| Crystal | Space group | Case | Method | Final number of aluminum vacancies (V_Al) | Final number of antimony vacancies (V_Sb) | Number of surviving interstitials, off-site atoms and antisites | Number of same-species replacements | Distance between the initial and final positions of the primary knock-on atom (PKA) [Å] |
|---|---|---|---|---|---|---|---|---|
| AlSb | F-43m | recoiling Al atom, bonded to 4 Sb, 144-atom cell at 0 K, kicked about 3° off [100], 53° from pointing at a bonded neighbour, on a line that passes 2.0 Å from the Sb atom 4.7 Å ahead, one trajectory after a recoil of 14.3 eV | r²SCAN molecular dynamics | 1 | 0.00 | 1 | 1 | 6.1 |